Simulation summary

Crystal & Space group & System & Theory & Remark & Surface energy γ [J m⁻²] \\
\hline
Ti3GeC & Cmcm & (110) surface, 6.0 Å film & DFT-PBEsol & - & 2.70 \\
WRh3 & Pmmn & (100) surface, 6.5 Å film & HISS & doubtful: it includes the strain energy of another functional's geometry & 2.90 \\
monoclinic C3 Mo1 Ta1 Ti1(0 1 0) surface & #12 & 9.3 Å thick film & DFT-r2SCAN & - & 3.45 \\
orthorhombic Ba3 Ge4(1 0 0) surface & #71 & 8.5 Å thick film & DFT-HSE06 & doubtful: it includes the strain energy of another functional's geometry & 0.41 \\